First-principles data

Task: estimate the LAK result for Ta2NbMo3 (R-3m) (at the lattice parameters of Hf2NbMo3).
Answer: density of states within about 0.2 eV of the Fermi level 0.596 states/eV per atom

Q: What does r2SCAN+D3(BJ) give for Ca2GaSn (Amm2)?
A: The density of states within about 0.2 eV of the Fermi level is 0.287 states/eV per atom and the mean Fermi velocity is 4.794 10⁵ m/s.

Q: What does HISS+SOC give for YZr2Rh (P4mm) (remark: doubtful: it relaxed to a cell whose proportions differ from the given one's by over 8%)?
A: The theoretical band gap is 0.00 eV.

Q: What does PET-MAD-S 1.6+D3(BJ) (machine-learned potential) give for Zn6Te5S (Cm) (-1% biaxial strain in the (001) plane)?
A: The lowest optical phonon at the zone centre (negative if imaginary) is 43.12 cm⁻¹.

Task: estimate the PET-OMAD-S (machine-learned potential) result for Ta2Co (I4/mcm) (-2% equibiaxial strain in (001)).
Answer: lowest optical phonon at the zone centre (negative if imaginary) 100.1 cm⁻¹

Q: What does LAK give for TaMo8 (I4/mmm) (4.5 GPa)?
A: The density of states within about 0.2 eV of the Fermi level is 0.459 states/eV per atom.

Q: What does PET-OMat-S (machine-learned potential) give for TiRh2Al3 (P4/mmm) (+0.75% equibiaxial strain in (001)) (remark: without LO-TO splitting)?
A: The highest zone-center phonon frequency is 364 cm⁻¹.

Q: What does HSE give for Ti2Li (I4/mmm)?
A: The lowest optical phonon at the zone centre (negative if imaginary) is 127.0 cm⁻¹.

Q: What does vdW-DF2 give for Mo6GaGe (Pm-3)?
A: The theoretical band gap is 0.00 eV.

Task: estimate the r²SCAN result for Ca4H6BrCl (C2/m) (remark: without LO-TO splitting).
Answer: highest zone-center phonon frequency 1159 cm⁻¹

Q: What does r²SCAN give for Al5P2As2Bi (R3m) (-0.5% biaxial strain in the (0001) plane)?
A: The volume is 23.3 Å³ per atom.

Task: estimate the GGA-PBEsol result for La3Y3InGa2Ge3 (C2) (+1.5% equibiaxial strain in (001)).
Answer: density of states within about 0.4 eV of the Fermi level 0.766 states/eV per atom, energy relative to the unstrained cell 5.230 meV/atom and mean in-plane stress, positive in tension 2.098 GPa